crystal	symmetry	system	functional	remark	result	expt.
rubidium mercury tin sulfide Rb2Hg3Sn2S8	P-1, #2	-	DFT (PBEsol)	-	vt (polycrystal) 1.214 km s⁻¹; θD^el 133.1 K	-
AlB2-type ScB2	P6/mmm	Sr substituting for Sc, 25% Sr	r2SCAN meta-GGA	-	lattice parameter a 3.209 Å; unit-cell edge length c 3.728 Å; average of the 12 shortest interatomic distances from the doping site 2.667 Å; relative change in mean atomic volume 10.46 %	-
trirutile O6Ta2Zn	-	bismuth atom occupying a tantalum lattice site (Bi_Ta), sublattice concentration 1/8	BLYP	doubtful: it includes the strain energy of another functional's geometry	substitutional energy 9.39 eV	-
cadmium oxide CdO	Pm-3n, #223	-	MACE-MPA-0+D3(BJ) (machine-learned potential)	-	formation energy from the elements -1.06 eV atom⁻¹	CdO (monteponite, Fm-3m): formation enthalpy = -258.2 kJ/mol